Computed values

At the optB88-vdW level, C1 Si7 Sn8 (space group R3m) shows a computed VBM–CBM gap of 0.00 eV. At the HISS level, Al2Ga2N2AsSb (space group Pmm2) shows a computed VBM–CBM gap of 0.00 eV. At the DD-r2SCANH level, 10H-ZnS (biaxial ε∥ = -0.75%, (11-20) plane) shows a computed VBM–CBM gap of 3.99 eV. Experimentally, unstrained ZnS (phase not stated) has a band gap of 3.6 eV (bulk). According to HSE06, Cd3 Mg1 S4 (space group P3m1) (under uniaxial strain of +3% in the [0001] direction) has a computed VBM–CBM gap of 2.40 eV.